Simulation summary

According to DFT (PBEsol), wurtzite AlN (P63mc) (-2.25% uniaxial strain along [11-20]) has a longitudinal speed of sound in a polycrystal of 10.63 km/s, a transverse speed of sound in a polycrystal of 6.038 km/s and an elastic Debye temperature of 916.8 K. Experiment gives unstrained AlN (P63mc) a longitudinal speed of sound of 10400 m/s (single crystal, thickness extensional mode). Experiment gives unstrained AlN (wurtzite, P63mc) a transverse speed of sound of 6333 m/s and a Debye temperature of 680 °C.
At the MACE-MPA-0 (machine-learned potential) level, NaCl-type LaAs shows a longitudinal speed of sound in a polycrystal of 4.474 km/s, a transverse speed of sound in a polycrystal of 2.682 km/s and an elastic Debye temperature of 284.8 K.
At the DFT (PBEsol) level, As1 B2 Sb1 (R3m, rhombohedral) (-3% strain applied along the [0001] axis) shows a longitudinal speed of sound in a polycrystal of 6.757 km/s, a transverse speed of sound in a polycrystal of 4.199 km/s and an elastic Debye temperature of 553.7 K.
At the DFT (PBEsol) level, Mg4 Se1 Te3 (Cm, monoclinic) shows a longitudinal speed of sound in a polycrystal of 3.833 km/s, a transverse speed of sound in a polycrystal of 1.790 km/s and an elastic Debye temperature of 190.1 K.